DFT results

## 3C-SiC (F-43m), Pt on C's site, charge +2, no free-carrier scattering, 1e20 defects/cm³
r²SCAN + T-matrix and Boltzmann transport results
remark: this method missed its lab check on dopants that give free carriers; the defect's scattering is probably a little low
lattice thermal conductivity at 300 K with defect scattering from force-constant changes only: 296 W m-1 K-1

## cubic diamond (C), As interstitial (As_i), +2 charge state with 1 unpaired e⁻, excluding scattering by free carriers
HSE06 (partly with r²SCAN force constants) + T-matrix and Boltzmann transport results
remark: the same calculation in r2SCAN missed its lab check on dopants that give free carriers; leaves out scattering by the defect's spin or reorientation; from a small supercell, whose images affect the defect strongly
phonon thermal conductivity at 300 K and a defect density of 1 × 10¹⁷ cm⁻³: 2570 W m-1 K-1
κph (T = 300 K, n_def = 1 × 10¹⁸ cm⁻³): 2270 W m-1 K-1
phonon contribution to the thermal conductivity at 300 K with 1 × 10¹⁹ defects per cm³: 1320 W m-1 K-1
κL at 300 K with 1 × 10²⁰ defects/cm³: 425 W m-1 K-1

## sapphire (Al2O3), H interstitial (H_i), q = +1, without phonon-carrier scattering, orientational average
PBEsol (partly with r²SCAN force constants) + T-matrix and Boltzmann transport results
remark: the same calculation in r2SCAN missed its lab check on dopants that give free carriers; the defect's scattering is probably a little low
phonon thermal conductivity at 300 K and a defect density of 1 × 10¹⁷ cm⁻³: 36.5 W m-1 K-1
κph (T = 300 K, n_def = 1 × 10¹⁸ cm⁻³): 36.4 W m-1 K-1
phonon contribution to the thermal conductivity at 300 K with 1 × 10¹⁹ defects per cm³: 36.1 W m-1 K-1
κL at 300 K with 1 × 10²⁰ defects/cm³: 33.7 W m-1 K-1
κL at 300 K with 1 × 10²¹ defects/cm³: 24.1 W m-1 K-1

## ZnInGaO4 (No. 160), substitutional Li on the Ga site (Li_Ga), ordered host, 1×10²⁰ defects per cm³ in charge state -2, excluding free-carrier scattering
r²SCAN + T-matrix and Boltzmann transport results
remark: this method missed its lab check on dopants that give free carriers; the defect's scattering is probably a little low; the real, disordered material conducts heat much less well
in-plane (⊥ c) lattice thermal conductivity at 300 K: 23.2 W m-1 K-1
lattice contribution to the thermal conductivity in the c direction at 300 K: 16.8 W m-1 K-1

## beta-Ga2O3, substitutional Hf on the Ga site (Hf_Ga), octahedral Ga site, +1 charge state, free-carrier scattering neglected, directionally averaged
HSE06 (partly with r²SCAN force constants) + T-matrix and Boltzmann transport results
remark: the same calculation in r2SCAN missed its lab check on dopants that give free carriers; the defect's scattering is probably a little low
phonon thermal conductivity at 300 K and a defect density of 1 × 10¹⁷ cm⁻³: 16.2 W m-1 K-1
κph (T = 300 K, n_def = 1 × 10¹⁸ cm⁻³): 16.2 W m-1 K-1
phonon contribution to the thermal conductivity at 300 K with 1 × 10¹⁹ defects per cm³: 15.7 W m-1 K-1
κL at 300 K with 1 × 10²⁰ defects/cm³: 13.2 W m-1 K-1
κL at 300 K with 1 × 10²¹ defects/cm³: 7.91 W m-1 K-1

## AlN, substitutional Ir on the Al site (Ir_Al), q = +2, without phonon-carrier scattering, orientational average
r²SCAN + T-matrix and Boltzmann transport results
remark: this method missed its lab check on dopants that give free carriers; the defect's scattering is probably a little low
phonon thermal conductivity at 300 K and a defect density of 1 × 10¹⁷ cm⁻³: 340 W m-1 K-1
κph (T = 300 K, n_def = 1 × 10¹⁸ cm⁻³): 316 W m-1 K-1
phonon contribution to the thermal conductivity at 300 K with 1 × 10¹⁹ defects per cm³: 236 W m-1 K-1
κL at 300 K with 1 × 10²⁰ defects/cm³: 99.5 W m-1 K-1
κL at 300 K with 1 × 10²¹ defects/cm³: 23.7 W m-1 K-1

## c-In2O3, substitutional Pd on the In site (Pd_In), S6 site of the In sublattice, net charge +1, 1x10^20 defects per cm^3, ignoring scattering by free electrons and holes
PBEsol (partly with r²SCAN force constants) + T-matrix and Boltzmann transport results
remark: the same calculation in r2SCAN missed its lab check on dopants that give free carriers
κ_lat at 300 K with the defects modeled as pure mass disorder: 12.8 W m-1 K-1

## Ge, substitutional C impurity (C_Ge), neutral charge state
HSE06 (partly with r²SCAN force constants) + T-matrix and Boltzmann transport results
remark: the same calculation in r2SCAN missed its lab check
phonon thermal conductivity at 300 K and a defect density of 1 × 10¹⁷ cm⁻³: 66.5 W m-1 K-1
κph (T = 300 K, n_def = 1 × 10¹⁸ cm⁻³): 66.2 W m-1 K-1
phonon contribution to the thermal conductivity at 300 K with 1 × 10¹⁹ defects per cm³: 63.8 W m-1 K-1
κL at 300 K with 1 × 10²⁰ defects/cm³: 51.4 W m-1 K-1
κL at 300 K with 1 × 10²¹ defects/cm³: 28.3 W m-1 K-1

## β-Si3N4 (No. 176), substitutional P on the Si site (P_Si), defect charge +1, conc. 1E20 cm-3, w/o free-carrier scattering, directional avg.
PBEsol (partly with r²SCAN force constants) + T-matrix and Boltzmann transport results
remark: the same calculation in r2SCAN missed its lab check on dopants that give free carriers; the defect's scattering is probably a little low; this method makes the pure crystal's conductivity far too high
lattice thermal conductivity at 300 K with defect scattering from force-constant changes only: 149 W m-1 K-1

## ZnO, substitutional Cd on the Zn site (Cd_Zn), neutral defects at 1e20 cm⁻³
HSE06 (partly with r²SCAN force constants) + T-matrix and Boltzmann transport results
remark: the same calculation in r2SCAN missed its lab check
in-plane (⊥ c) lattice thermal conductivity at 300 K: 38.1 W m-1 K-1
lattice contribution to the thermal conductivity in the c direction at 300 K: 39.8 W m-1 K-1

## monoclinic HfO2 (P21/c), Nb on Hf's site, charge +1, no free-carrier scattering, 1e20 defects/cm³, averaged over directions
PBEsol (partly with r²SCAN force constants) + T-matrix and Boltzmann transport results
remark: the same calculation in r2SCAN missed its lab check on dopants that give free carriers; the defect's scattering is probably a little low; the host's anharmonic force constants fit less well than usual
lattice thermal conductivity at 300 K with defect scattering from force-constant changes only: 12.8 W m-1 K-1

## zinc-blende GeSi (No. 216), substitutional Zr on the Si site (Zr_Si), ordered cell, q = 0, Zr relaxed off-site, n_def = 1e20 cm⁻³
r²SCAN + T-matrix and Boltzmann transport results
remark: this method missed its lab check; the real, disordered material conducts heat much less well
κ_lat at 300 K with the defects modeled as pure mass disorder: 73.2 W m-1 K-1
lattice thermal conductivity at 300 K with defect scattering from force-constant changes only: 39.7 W m-1 K-1

## c-BN, substitutional S on the N site (S_N), q = +1, without phonon-carrier scattering
HSE06 (partly with r²SCAN force constants) + T-matrix and Boltzmann transport results
remark: the same calculation in r2SCAN missed its lab check on dopants that give free carriers; the defect's scattering is probably a little low
phonon thermal conductivity at 300 K and a defect density of 1 × 10¹⁷ cm⁻³: 904 W m-1 K-1
κph (T = 300 K, n_def = 1 × 10¹⁸ cm⁻³): 894 W m-1 K-1
phonon contribution to the thermal conductivity at 300 K with 1 × 10¹⁹ defects per cm³: 821 W m-1 K-1
κL at 300 K with 1 × 10²⁰ defects/cm³: 564 W m-1 K-1
κL at 300 K with 1 × 10²¹ defects/cm³: 267 W m-1 K-1

## wurtzite GaN (P63mc), As on N's site, charge +1, 1 unpaired electron, no free-carrier scattering, 1e20 defects/cm³, averaged over directions
r²SCAN + T-matrix and Boltzmann transport results
remark: this method missed its lab check on dopants that give free carriers; leaves out scattering by the defect's spin or reorientation; rough, as its electronic state depends on the k-points; sensitive to a small gap between the defect's levels
κ_lat at 300 K with the defects modeled as pure mass disorder: 170 W m-1 K-1